Simulation summary

1. two-step rhodium thermal ALD on a Rh(100) substrate with a Rh(hfacac)(CO)2–NH3 pulse sequence, doses: 10 Pa for 2 s then 100 Pa for 10 s, with 5 s purges, hfac: hexafluoroacetylacetonate: a mean-field microkinetic model on RPBE//rev-vdW-DF2 (worse than guessing on published processes) (remark: this model missed its lab check; the model has no sink for the precursor's carbon, so any that stays limits growth; saturation is unsure, as dense layers rebuild the surface; no growth of Rh, with solid C favoured; that may be false, as this functional puts deposition too far uphill) net Rh loading per cycle at T = 100 °C 0.00 atoms/nm², net Rh loading per cycle at T = 200 °C 0.00 atoms/nm², net Rh loading per cycle at T = 300 °C 0.00 atoms/nm², net Rh loading per cycle at T = 400 °C 0.00 atoms/nm²